Simulation summary

crystal & symmetry & functional & lowest ω_opt(Γ) (< 0 if imaginary) [1/cm] \\
\hline
cubic Co2FeSi & No. 225 & SevenNet-0 (machine-learned potential) & 168.8 \\